compound, symmetry, system, functional, remark, result, experiment
InAl2N3, Immm, -, PBE+D3(BJ), doubtful, hole conductivity effective mass (directional harmonic mean) 0.696 m₀, -
LaYAl2O6, Fm-3m, -, PBE, -, calculated band gap 3.09 eV, -
BiFe2AlO6, R3, "biaxial ε_∥ = -4.5%, (0001) plane", MACE-MPA-0 (machine-learned potential), -, atomic volume 11.0 A^3/atom, -
Y3TlZnP4, P-43m, -, r²SCAN, -, atomic volume 30.2 A^3/atom, -
Au4InBi, R3, "uniaxial [0001] strain of +3%, laterally clamped", LDA, -, calculated band gap 0.00 eV, -
In2GaAl2Sb5, R3m, -, PBE, without LO-TO splitting, highest Γ-point phonon frequency 306 1/cm, -
TeSe, P1, "P1-ordered, unlike-pair fraction 33%", r2SCAN+D3(BJ), -, calculated smallest valence-to-conduction band gap at the same k-point 0.208 eV, "Se0.5Te0.5 (alloy, P3121): optical gap 0.75 eV (approximate, nominal composition, optical absorption)"
cubic LAO, -, -, PBEsol, -, cell length a 3.781 Å; ρ_calc 6.573 g/cc; mean nearest-neighbor separation 2.047 Å; minimum first-shell distance around Al 1.890 Å; maximum first-shell Al–neighbour separation r_max 1.890 Å, "a = 3.818 Å (ideal cubic perovskite); LaAlO3 (rhombohedral perovskite, R-3c): density 6.51 g/cm³"